DFT results

r2SCAN on HSE06 geometries gives Al on Zr's site next to interstitial H in monoclinic ZrO2 (P21/c) (charge -1, spin 1/2, about C1 symmetry, nucleus: Zr with 7 O at 2.08 to 2.25 Å, 3.31 Å from the atom with the most spin) (remark: not checked against measurements; this charge is never the stable one) a ⁹¹Zr quadrupole coupling constant CQ of -17.1 MHz.
PBEsol on HSE06 geometries gives Rh on Hf's site in HfZrO4 (Pc) (polar orthorhombic phase, Hf and Zr in alternate (001) planes, charge +1, spin 1, about C1 symmetry, nucleus: Zr with 7 O at 2.06 to 2.28 Å, 3.64 Å from the atom with the most spin) (remark: not checked against measurements; the sign means little, as η is near 1) a ⁹¹Zr quadrupole coupling constant CQ of 16.0 MHz.